compound, space group, system, method, remark, result
Mo3Al, Pm-3n, "dissolved Si, rich limits set by the pure elements or spontaneous vacancies, ignoring other compounds", RPBE on r2SCAN geometries, the same calculation in r2SCAN missed its lab check; this route is in doubt, "equilibrium activation energy for diffusion by the Mo vacancy mechanism, relative to its most stable site (Mo-rich limit) 6.74 eV; equilibrium activation energy for diffusion by the Mo vacancy mechanism, relative to its most stable site (Al-rich limit) 5.20 eV"
Mo3Si, Pm-3n, "dissolved Li, rich limits set by the pure elements or spontaneous vacancies, ignoring other compounds", r2SCAN, this method missed its lab check, "equilibrium activation energy for diffusion by the Mo vacancy mechanism, relative to its most stable site (Mo-rich limit) 4.92 eV; equilibrium activation energy for diffusion by the Mo vacancy mechanism, relative to its most stable site (Si-rich limit) 4.06 eV"
Mo1 P1, P-6m2, "lithium impurity atoms dissolved, element-rich limits at μi = μi(pure element) or where a vacancy formation energy reaches zero, other compounds neglected", PBEsol on r2SCAN geometries, the same calculation in r2SCAN missed its lab check; this route is in doubt, "equilibrium activation energy for diffusion by the Mo vacancy mechanism, relative to its most stable site (Mo-rich limit) 6.37 eV; equilibrium activation energy for diffusion by the Mo vacancy mechanism, relative to its most stable site (P-rich limit) 4.84 eV"
Mo1 N1, Pnma, "rhodium impurity atoms dissolved, element-rich limits at μi = μi(pure element) or where a vacancy formation energy reaches zero, other compounds neglected", optB86b-vdW on r2SCAN geometries, "the same calculation in r2SCAN missed its lab check; the perfect host can distort, which makes this less sure; this route is in doubt", "equilibrium activation energy for diffusion by the Mo vacancy mechanism, relative to its most stable site (Mo-rich limit) 3.64 eV; equilibrium activation energy for diffusion by the Mo vacancy mechanism, relative to its most stable site (N-rich limit) 2.57 eV"
C1 Mo1, P-6m2, "rhenium impurity atoms dissolved, element-rich limits at μi = μi(pure element) or where a vacancy formation energy reaches zero, other compounds neglected", PBEsol on r2SCAN geometries, the same calculation in r2SCAN missed its lab check; this route is in doubt, "equilibrium activation energy for diffusion by the Mo vacancy mechanism, relative to its most stable site (Mo-rich limit) 9.70 eV; equilibrium activation energy for diffusion by the Mo vacancy mechanism, relative to its most stable site (C-rich limit) 9.25 eV"